[r2SCAN] Zr6GaP2 in #189: nearest-neighbour bond length d(Zr–Ga) = 2.67 angstrom, nearest-neighbour bond length d(Zr–P) = 2.73 angstrom
[r2SCAN+U] Na2PuBr5 in #63: nearest-neighbour bond length d(Pu–Br) = 2.80 angstrom, nearest-neighbour bond length d(Na–Br) = 2.90 angstrom